DFT results

crystal  system  theory  remark  result
α-quartz SiO2(10-10) with 7.6 vicinal silanols per nm²  etch step (*O)3SiF + HF(g) + NH3(g) → (*O)2SiF2 + *OH + NH3(g) (HF breaking the Si-O back bond, with NH3 as the proton's relay), 1.31 nm² cell  HSE06-D3(BJ)//r²SCAN+rVV10  r2SCAN+rVV10 missed its lab check on barriers; a higher saddle may lie on the way; the reference surface relaxed to a lower form  transition-state energy (relative to the separated reactants) -0.03 eV; reverse barrier (from the adsorbed products) 0.09 eV
GeSe2 in the amorphous state  reaction Se-Se + HCl → Se-Cl + H-Se of one molecule with one Se-Se bond, mean value for 3 representative bonds  r²SCAN+rVV10  barely checked against measurements; a learned potential made the glass; probably about 0.2 eV too low, to judge by coupled cluster on molecules; many such bonds gave no path; at some sites the attacked bond doesn't fully break; at some sites the gap nearly closes, so one determinant may be unreliable  transition-state energy (relative to the free gas and the empty glass) 1.40 eV; activation barrier (from the molecule's lowest state beside the bond) 1.79 eV
mono-F-terminated Si(110), one F per top-layer Si  etch step (*Si)SiF3 + Cl(g) → *Si• + SiClF3(g) (Cl• breaking the last Si-Si back bond; once the site has reacted with 2 F2), 1.25 nm² slab cell  HSE06-D3(BJ)//r²SCAN+rVV10 with a ωB97M-V cluster correction  r2SCAN+rVV10 missed its lab check on barriers; a barrierless path may exist; semilocal DFT tends to lower or remove radicals' barriers; without the halogen atom's spin-orbit coupling  transition-state energy (relative to the separated reactants) 0.38 eV